Computed values

* zinc-blende indium antimonide (F-43m), Ru replacing In (RuIn): r2SCAN+rVV10 distance between Ru and its nearest neighbor Sb in the +1 charge state 2.57 Å, Ru off-site displacement, q = +1 0.09 Å, distance between Ru and its nearest neighbor Sb in the 0 charge state 2.56 Å, Ru off-site displacement, q = 0 0.02 Å